Simulation summary

SiC (space group P63mc), single Shockley stacking fault (3,1) on (0001), 4H polytype, Zhdanov numbers counted towards the Si face, with 2×10²⁰ free electrons per cm³; LDA on r2SCAN geometries (remark: not checked against measurements); fault energy per unit area -0.1 mJ/m²
indium nitride InN (space group P6₃mc), I3 (T2) fault on the (0001) plane; PBEsol on r2SCAN geometries (remark: not checked against measurements); fault energy per unit area 68.0 mJ/m²
gallium phosphide GaP (space group F4̄3m), coherent twin boundary with (111) as the twin plane, a rotation twin, with 2×10²⁰ free holes per cm³; LDA on r2SCAN geometries (remark: not checked against measurements); fault energy per unit area 16.8 mJ/m²
Ru (space group P63/mmc), I1 stacking fault on (0001), under 3% tensile strain along the plane's normal, counting the work against that constant stress; RPBE on r2SCAN geometries (remark: not checked against measurements); fault energy per unit area 238 mJ/m²
gallium arsenide GaAs (space group F4̄3m), coherent twin boundary with (111) as the twin plane, a rotation twin, under 3% compressive strain along the plane's normal, counting the work against that constant stress; LDA on r2SCAN geometries (remark: not checked against measurements); fault energy per unit area 32.2 mJ/m²
indium phosphide InP (space group F4̄3m), (111) lamella of four hexagonal-stacked layers, both faces together; HSE06 on r2SCAN geometries (remark: not checked against measurements); fault energy per unit area 35.7 mJ/m²